Computed values

Calculations on solid Al2(C6H15OSi)4H2 (C6H15OSi has SMILES CC(C)(C)[Si](C)(C)[O-]) (molecular crystal, space group Pbcn, 4 formula units per primitive cell) with rev-vdW-DF2 yield a density ρ of 1.066 g cm⁻³, a smallest lattice constant of 10.273 Å, a second-smallest lattice parameter, median(a, b, c) of 15.940 Å and a longest lattice parameter of 22.120 Å.
Calculations on oxygen vacancy near the a-HfO<sub>2</sub>/a-Al<sub>2</sub>O<sub>3</sub> interface (in the amorphous Al<sub>2</sub>O<sub>3</sub>, 0.1 Å away from interface 1) with HSE06 (remark: one site in one model; one charge is only metastable; the glass itself may hold the carrier; the defect moves or rebonds away from this site; a nearby site is lower; a lower state of another sort isn't counted; a lower structure may be missing; this method missed its lab check) yield a +2/+1 trap level above the valence band edge of amorphous HfO<sub>2</sub> of 5.86 eV.
Calculations on the reaction Zn(C2H5)2(g) → ZnC2H5* + C2H5* (dissociative adsorption; ZnC2H5 goes to the P atom and C2H5 to the Ga atom) at the two atoms of one dimer (bare Ga and bare P) on clean GaP(001)-(2×4), heterodimer-terminated (slab area 2.36 nm² per cell) with RPBE//r2SCAN+rVV10 (remark: not checked against measurements) yield an initial-state adsorption energy ΔE<sub>ads</sub> (negative if energetically favourable) of 0.29 eV and a product energy relative to the isolated reactants of -0.83 eV.
With PBEsol, we obtain for H segregant at the coincidence interface between Ir(111) and β-Si<sub>3</sub>N<sub>4</sub>(0001) (A = 1.60 nm² per solute, coincidence lattice of 25:3 surface meshes, azimuthal rotation 30°, Si<sub>3</sub>N<sub>4</sub> strained by 3.2% and 3.2%) (remark: the same calculation in r2SCAN missed its lab check; an idealized interface, with no sites tried inside the Si3N4; the fracture surfaces are metastable; includes a transfer of charge that parted faces wouldn't have) a Δ(2γ_int) per solute atom in the Rice-Wang model, solute on the Si<sub>3</sub>N<sub>4</sub> fracture surface (negative = embrittling) of 0.06 eV.
Calculations on gaseous SiF3Cl (name: chlorotrifluorosilane) with binary-encounter-Bethe (BEB) theory on G0W0 levels//ωB97X-D3(BJ) (remark: this method missed its lab check) yield a maximum total electron-impact ionization cross section of 8.34 Å².
With transition-state theory with Eckart tunneling on r2SCAN-D4//ωB97X-D3(BJ), we obtain for the gas-phase formation of SnBrCl and HCl from SnCl<sub>2</sub> and HBr by protonolysis (remark: the same calculation in ωB97M-V missed its lab check on rates; overstated, as the saddle lies below the reactants) a log10 of the high-pressure-limit rate constant (cm³ molecule⁻¹ s⁻¹) at 100 °C of -9.6, a log10 of the high-pressure-limit rate constant (cm³ molecule⁻¹ s⁻¹) at 200 °C of -9.9, a log10 of the high-pressure-limit rate constant (cm³ molecule⁻¹ s⁻¹) at 300 °C of -10.3 and a log10 of the high-pressure-limit rate constant (cm³ molecule⁻¹ s⁻¹) at 400 °C of -10.6.
Calculations on heavily doped InGaZnO<sub>4</sub> (R3m) in which 1.4×10²¹ lutetium atoms per cm³ replace 11.1% of the zinc atoms (ordered uncharged dopants in a crystal with separate gallium and zinc layers, r2SCAN-optimized lattice of the undoped material, spin-orbit effects ignored) with HSE06 on r2SCAN geometries (remark: not checked against measurements) yield a number of free electrons per dopant atom of 1 and a theoretical forbidden energy gap of the dopant-free host of 2.995 eV.
With transition-state theory on rev-vdW-DF2//r2SCAN+rVV10, we obtain for the reaction O-SiH2Me* + O3 → O-SiH2(OOOMe)* (oxidant's insertion; following O-H* + SiH3Me → O-SiH2Me* + H2; the grafted Si is bonded to one O of the surface) on α-cristobalite SiO<sub>2</sub>(101) surface with a single-silanol density of 4.9 nm⁻² (periodic surface cell, 1.63 nm²) (remark: not checked against measurements; a lower path may exist; one determinant describes ozone poorly) a decadic logarithm of the rate per available site in 1/s, from the gas phase over the barrier, at 1 Torr and 100 °C of -5.8, a decadic logarithm of the rate per available site in 1/s, from the gas phase over the barrier, at 1 Torr and 200 °C of -4.2, a decadic logarithm of the rate per available site in 1/s, from the gas phase over the barrier, at 1 Torr and 300 °C of -3.2, a decadic logarithm of the rate per available site in 1/s, from the gas phase over the barrier, at 1 Torr and 400 °C of -2.4, a log10 of the rate constant in s⁻¹ from the adsorbed state at 100 °C of 1.7 and a log10 of the rate constant in s⁻¹ from the adsorbed state at 200 °C of 3.8.